Calculated properties

With r²SCAN, we obtain for Y4Pd12Si (Im-3m) a R at λ = 450 nm of 55 %, a R at λ = 550 nm of 54 %, a R at λ = 633 nm of 52 % and a R at λ = 650 nm of 51 %. With r²SCAN, we obtain for Sc2Ni2Rh4P (#139) a R at λ = 450 nm of 50 %, a R at λ = 550 nm of 59 %, a R at λ = 633 nm of 61 % and a R at λ = 650 nm of 61 %. With r²SCAN, we obtain for Ta2VPtN (P4/mmm) a R at λ = 450 nm of 52 %, a R at λ = 550 nm of 55 %, a R at λ = 633 nm of 51 % and a R at λ = 650 nm of 51 %. With r²SCAN, we obtain for Sc4Ir7Ge6 (Im-3m) a R at λ = 450 nm of 50 %, a R at λ = 550 nm of 53 %, a R at λ = 633 nm of 48 % and a R at λ = 650 nm of 47 %. With r²SCAN, we obtain for Cu4Au5In (#123) a R at λ = 450 nm of 54 %, a R at λ = 550 nm of 67 %, a R at λ = 633 nm of 79 % and a R at λ = 650 nm of 81 %. With r²SCAN, we obtain for Sc2AgAu2Zn3 (#115) a R at λ = 450 nm of 37 %, a R at λ = 550 nm of 47 %, a R at λ = 633 nm of 64 % and a R at λ = 650 nm of 67 %. With r²SCAN, we obtain for CoNi2Pd (#160) a R at λ = 450 nm of 69 %, a R at λ = 550 nm of 71 %, a R at λ = 633 nm of 72 % and a R at λ = 650 nm of 72 %. With r²SCAN, we obtain for PrCuPb (#194) a R at λ = 450 nm of 38 %, a R at λ = 550 nm of 44 %, a R at λ = 633 nm of 47 % and a R at λ = 650 nm of 49 %. Calculations on YPd4As2 (#136) with r²SCAN yield a R at λ = 450 nm of 46 %, a R at λ = 550 nm of 52 %, a R at λ = 633 nm of 59 % and a R at λ = 650 nm of 59 %. With r²SCAN, we obtain for Zr3As2 (Pnma) a R at λ = 450 nm of 41 %, a R at λ = 550 nm of 43 %, a R at λ = 633 nm of 50 % and a R at λ = 650 nm of 50 %. With r²SCAN, we obtain for YRh4Ga6 (#187) a R at λ = 450 nm of 56 %, a R at λ = 550 nm of 54 %, a R at λ = 633 nm of 60 % and a R at λ = 650 nm of 60 %. Calculations on Ag5ZnAl6 (#65) with r²SCAN yield a R at λ = 450 nm of 67 %, a R at λ = 550 nm of 77 %, a R at λ = 633 nm of 85 % and a R at λ = 650 nm of 86 %.